Simulation summary

DFT-r2SCAN gives Ga3Rh2Ti3 (P-62m) an ε2^inter(0.5 eV) of 84, an ε2^inter(0.75 eV) of 68, an ε2^inter(1 eV) of 55, an ε2^inter(1.25 eV) of 44, an ε2^inter(1.5 eV) of 37 and an ε2^inter(2 eV) of 23. DFT-r2SCAN predicts that Zn5TaTi4 (P4/mmm) has a magnitude of ms(Ti) with SOC of 0.79 Bohr magnetons. DFT-r2SCAN predicts that Al9Rh3Ca2 (C2/c) has a ρλ product along the least favorable axis of 46.7 ×10⁻¹⁶ Ω m². r2SCAN+rVV10 gives Mg2SrAs2 (P-3m1) a mean atoms-in-molecules (AIM) charge on Sr of 1.44 e, a mean atoms-in-molecules (AIM) charge on Mg of 1.59 e and a mean atoms-in-molecules (AIM) charge on As of -2.31 e. DFT-r2SCAN predicts that Rh2Ni5Cr (Pbam) has a plasma frequency ωp of 4.15 eV, an rms Fermi velocity ⟨v_F²⟩^(1/2) of 2.58 ×10⁵ m/s, an interconnect figure of merit ρλ of 8.59 ×10⁻¹⁶ Ω m², a lowest plasma frequency ωp of 3.97 eV, a maximum plasma frequency of 4.39 eV and a ρ × λ (best axis) of 7.96 ×10⁻¹⁶ Ω m². DFT-r2SCAN gives IrMnZrHf (F-43m) an ε2^inter(0.5 eV) of 42, an ε2^inter(0.75 eV) of 27, an ε2^inter(1 eV) of 24, an ε2^inter(1.25 eV) of 24, an ε2^inter(1.5 eV) of 26 and an ε2^inter(2 eV) of 21. DFT-r2SCAN predicts that AlPt3 (Pm-3m) has a Re(ε) at 633 nm of 14 and an imaginary permittivity ε″ at 633 nm of 39. DFT-r2SCAN predicts that Ta5Se8 (C2/m) has a Fermi-level density of states of 0.22 per eV per atom. DFT-r2SCAN gives PtY6P2Se3 (C2/m) a plasma frequency ωp of 2.61 eV, an rms Fermi velocity ⟨v_F²⟩^(1/2) of 3.73 ×10⁵ m/s, an interconnect figure of merit ρλ of 29.3 ×10⁻¹⁶ Ω m², a lowest plasma frequency ωp of 2.04 eV, a maximum plasma frequency of 2.90 eV and a ρ × λ (best axis) of 25.6 ×10⁻¹⁶ Ω m². DFT-HSE06 predicts that AlGaHgTe4 (I-4) has a computed smallest direct band-gap energy Eg,dir of 1.91 eV, a computed electronic band gap Eg with SOC included of 1.60 eV and a computed direct gap Eg,dir with spin-orbit coupling included of 1.60 eV. DFT-r2SCAN predicts that Cs4AcPa3O12 (Im-3m) has a Fermi-level density of states of 0.44 per eV per atom. DFT-r2SCAN gives Ga2MoTa3C2 (P3m1) a mean Bader basin volume V_Bader of Ta of 13.7 Å³, a mean Bader basin volume V_Bader of Mo of 13.9 Å³, a mean Bader basin volume V_Bader of Ga of 17.9 Å³ and a mean Bader basin volume V_Bader of C of 10.5 Å³. DFT-HSE06 gives CrLiCl4 (Imma) a computed energy band gap of 3.10 eV. DFT-r2SCAN gives Ag4CuPd7 (P-3m1) a per-atom electron population of the occupied Pd(4d) states of 9.4, a palladium 4d band centre (filled states only, Fermi level at zero) of -2.23 eV, a per-atom electron population of the occupied Cu(3d) states of 9.8, a copper 3d band centre (filled states only, Fermi level at zero) of -2.05 eV, a per-atom electron population of the occupied Ag(4d) states of 9.9 and a silver 4d band centre (filled states only, Fermi level at zero) of -4.38 eV. DFT-r2SCAN predicts that PtPdCo2Si2 (P4mm) has a Fermi-level density of states of 0.64 per eV per atom. DFT-r2SCAN predicts that BiPd5 (Cmme) has a mean atoms-in-molecules (AIM) charge on Pd of -0.14 e and a mean atoms-in-molecules (AIM) charge on Bi of 0.69 e.